Computed values

ScInF6 (R-3), holes by HSE06 + SOC (remark: The holes are so heavy that they may hop rather than move in bands, which the calculation assumes) -> Seebeck coefficient α for a doping density of 1e+18/cm³ at room temperature 839 μV K⁻¹, Seebeck coefficient α for a doping density of 1e+19/cm³ at room temperature 640 μV K⁻¹, Seebeck coefficient α for a doping density of 1e+20/cm³ at room temperature 442 μV K⁻¹, Seebeck coefficient α for a doping density of 1e+21/cm³ at room temperature 246 μV K⁻¹
caesium difluorophosphate (CsPO₂F₂) (Pnma), p-type conduction by r2SCAN + SOC (remark: The holes are so heavy that they may hop rather than move in bands, which the calculation assumes) -> Seebeck coefficient α for a doping density of 1e+18/cm³ at room temperature 795 μV K⁻¹, Seebeck coefficient α for a doping density of 1e+19/cm³ at room temperature 597 μV K⁻¹, Seebeck coefficient α for a doping density of 1e+20/cm³ at room temperature 398 μV K⁻¹, Seebeck coefficient α for a doping density of 1e+21/cm³ at room temperature 198 μV K⁻¹
hafnium(IV) sulfide (HfS₂) (P2₁/m), p-type conduction by HSE06 + SOC -> Seebeck coefficient α for a doping density of 1e+18/cm³ at room temperature 510 μV K⁻¹, Seebeck coefficient α for a doping density of 1e+19/cm³ at room temperature 315 μV K⁻¹, Seebeck coefficient α for a doping density of 1e+20/cm³ at room temperature 146 μV K⁻¹, Seebeck coefficient α for a doping density of 1e+21/cm³ at room temperature 69 μV K⁻¹
AlInO₃ (Pnma), p-type conduction by HSE06 + SOC -> Seebeck coefficient α for a doping density of 1e+18/cm³ at room temperature 706 μV K⁻¹, Seebeck coefficient α for a doping density of 1e+19/cm³ at room temperature 508 μV K⁻¹, Seebeck coefficient α for a doping density of 1e+20/cm³ at room temperature 316 μV K⁻¹, Seebeck coefficient α for a doping density of 1e+21/cm³ at room temperature 156 μV K⁻¹
Ba₂PSbSn (P2₁/m), electron carriers by r2SCAN + SOC (remark: The undoped crystal's own electrons and holes change the coefficient by 10 μV/K or more up to 10¹⁸ per cm³ at 300 K, up to 10¹⁹ at 600 K and up to 10²⁰ at 900 K, and the second set's often at heavier doping and lower temperature too. Those values hang on the gap, and on giving electrons and holes the same relaxation time. r2SCAN usually makes a gap too narrow. HSE06 gives these bands a gap of 0.23 eV) -> Seebeck coefficient α for a doping density of 1e+18/cm³ at room temperature -133 μV K⁻¹, Seebeck coefficient α for a doping density of 1e+19/cm³ at room temperature -151 μV K⁻¹, Seebeck coefficient α for a doping density of 1e+20/cm³ at room temperature -49 μV K⁻¹
BaBiClO₂ (Cmcm), electron carriers by HSE06 + SOC -> Seebeck coefficient α for a doping density of 1e+18/cm³ at room temperature -591 μV K⁻¹, Seebeck coefficient α for a doping density of 1e+19/cm³ at room temperature -394 μV K⁻¹, Seebeck coefficient α for a doping density of 1e+20/cm³ at room temperature -203 μV K⁻¹, Seebeck coefficient α for a doping density of 1e+21/cm³ at room temperature -57 μV K⁻¹
ordered Mg₀.₂₅Zn₀.₇₅S (I4̄2m), electron carriers by HSE06 + SOC -> Seebeck coefficient α for a doping density of 1e+18/cm³ at room temperature -300 μV K⁻¹, Seebeck coefficient α for a doping density of 1e+19/cm³ at room temperature -125 μV K⁻¹, Seebeck coefficient α for a doping density of 1e+20/cm³ at room temperature -33 μV K⁻¹
BiS₃Sb₃Te₃ (Cm), electron carriers by r2SCAN + SOC (remark: The undoped crystal's own electrons and holes change the coefficient by 10 μV/K or more up to 10¹⁹ per cm³ at 600 K and up to 10¹⁹ at 900 K, and the second set's often at heavier doping and lower temperature too. Those values hang on the gap, and on giving electrons and holes the same relaxation time. r2SCAN usually makes a gap too narrow. HSE06 gives these bands a gap of 0.27 eV) -> Seebeck coefficient α for a doping density of 1e+18/cm³ at room temperature -240 μV K⁻¹, Seebeck coefficient α for a doping density of 1e+19/cm³ at room temperature -113 μV K⁻¹, Seebeck coefficient α for a doping density of 1e+20/cm³ at room temperature -49 μV K⁻¹